Calculated properties

We ran r2SCAN+rVV10 on the reaction O-AlMe2* + OH → O-AlMe(CH2)* + H2O (hydrogen abstraction by a radical; following O-H* + AlMe3 → O-AlMe2* + CH4; the grafted Al is bonded to one O and one OH of the surface) on hydroxylated α-cristobalite SiO2(101) (single silanols, 4.9 OH/nm²) (1.63 nm² supercell) and found that its outward dipole moment change Δμ per cell after the reaction step, relative to the surface before it, excluding any gas-phase product is 0.03 e Å.
When the etch step (*Si)(*SiH)2SiH + HBr(g) → (*SiH)2SiHBr + *SiH (HBr breaking the Si-Si back bond) on (110) surface of silicon with every outermost atom terminated by a single hydrogen atom (1.25 nm² surface cell) is calculated with r2SCAN+rVV10, the dipole change Δμ per cell along the outward surface normal (TS minus starting surface) is -0.32 e Å, the partial atomic charge (Hirshfeld) of the reacting Br in the transition structure is -0.11 e, the partial atomic charge (Hirshfeld) of the reacting H in the transition structure is -0.02 e and the change in the slab's outward dipole per simulation cell from the unreacted surface to the products before desorption is -0.13 e Å.